Simulation summary

[DFT-PBEsol] Ni₂Ag₅ (#12) (remark: without LO-TO splitting): highest phonon wavenumber at q = 0 (without LO–TO splitting) = 203 cm^-1
[DFT-PBEsol] RuAu₃ (#221), at the lattice parameters of RuPt₃ (remark: without LO-TO splitting): highest phonon wavenumber at q = 0 (without LO–TO splitting) = 226 cm^-1
[rVV10] ZrS2Br2 (C2/m), +1% biaxial strain in the (001) plane (remark: without LO-TO splitting): highest phonon wavenumber at q = 0 (without LO–TO splitting) = 515 cm^-1
[DFT (LDA)] AsSeCl (#12), at 4 gigapascals (remark: without LO-TO splitting): highest phonon wavenumber at q = 0 (without LO–TO splitting) = 300 cm^-1
[DFT-PBEsol] LaCu₂BiO₂Se₂ (#99), (100) plane strained biaxially by +1.5% (remark: without LO-TO splitting): highest phonon wavenumber at q = 0 (without LO–TO splitting) = 418 cm^-1
[DFT-PBEsol] Ge₄SnSSe₄ (#160) (remark: without LO-TO splitting): highest phonon wavenumber at q = 0 (without LO–TO splitting) = 229 cm^-1
[SevenNet-0 (machine-learned potential)] Ag₂HgGeS₃Te (#8), (001) plane strained biaxially by +1.5% (remark: without LO-TO splitting): highest phonon wavenumber at q = 0 (without LO–TO splitting) = 313 cm^-1
[PET-OMAD-S (machine-learned potential)] ordered AlP₀.₅As₀.₅ (#156), (0001) plane strained biaxially by -1.2% (remark: without LO-TO splitting): highest phonon wavenumber at q = 0 (without LO–TO splitting) = 421 cm^-1